Ba3CaSb2O6 in P-3m1 by r²SCAN => N_5d(E$_{F}$) of Ba in states/(eV·Ba atom) 0.25, N_3d(E$_{F}$) of Ca in states/(eV·Ca atom) 0.040, N_5s(E$_{F}$) of Sb in states/(eV·Sb atom) 0.017, N_5p(E$_{F}$) of Sb in states/(eV·Sb atom) 0.57, N_2p(E$_{F}$) of O in states/(eV·O atom) 0.13
HfTi$_{4}$Ru$_{5}$ in P4/mmm by r²SCAN => N_5d(E$_{F}$) of Hf in states/(eV·Hf atom) 0.19, N_3d(E$_{F}$) of Ti in states/(eV·Ti atom) 0.25, N_4d(E$_{F}$) of Ru in states/(eV·Ru atom) 0.10